Simulation summary

SrIr2B2N (I4/mmm), at 5 GPa by rev-vdW-DF2 → computed band gap 0.00 eV
Hf1 N4 Ta1 V2 (No. 25), on the lattice of TaNbV2N4 by HSE06 hybrid DFT → computed band gap 0.00 eV
WZ aluminum arsenide by DFT (PBEsol) → computed band gap 1.61 eV [expt.: AlAs (cubic, F-43m): band gap = 2.16 eV (indirect)]
TaNiSi (F-43m), at 20 GPa by LAK → computed band gap 0.00 eV